Computed values

Hg3SeTe2 [C2] was studied in LDA, where its formation energy per atom equals -0.12 eV per atom.

Within HSE06, yttrium hafnium oxide (Y₃HfO) [Pm3̄m, #221] is found to have a formation energy per atom of -1.04 eV per atom.

Within MACE-MPA-0 (machine-learned potential), intermetallic Ti₃Co₃Al₂ [R32, #155] is found to have a formation energy per atom of -0.40 eV per atom.

SnHgSeTe [P3m1, #156] was studied in r2SCAN+rVV10, where its formation energy per atom equals -0.15 eV per atom.

Within r2SCAN, tin cadmium sulfide (SnCdS₂) [P3̄m1, #164] is found to have a formation energy per atom of -0.49 eV per atom.

copper ruthenium bromide (CuRuBr₆) [C2/m, #12] was studied in vdW-DF2 (remark: doubtful: it includes the strain energy of another functional's geometry), where its formation energy per atom equals -0.51 eV per atom.

Within MACE-MPA-0 (machine-learned potential), PbSi5 [Fmm2] is found to have a formation energy per atom of 0.27 eV per atom.

Within HSE06, intermetallic Mo₆PtNi₂ [P3̄m1, #164] is found to have a formation energy per atom of 0.32 eV per atom.

Within r2SCAN+rVV10, CoNi3 [I4/mmm] is found to have a formation energy per atom of 0.00 eV per atom.

Within PBEsol, Hf4Pt4AlInSb2 [I-4] is found to have a formation energy per atom of -0.97 eV per atom.

lead cadmium tin telluride (Pb₃CdSnTe₅) [R3m, #160] (ordered R3m structure with 7% unlike-atom pairs) was studied in PBEsol, where its formation energy per atom equals -0.33 eV per atom.

Within OFR2, intermetallic TaAg₃ [P4/nmm, #129] (remark: doubtful: it includes the strain energy of another functional's geometry) is found to have a formation energy per atom of 0.07 eV per atom.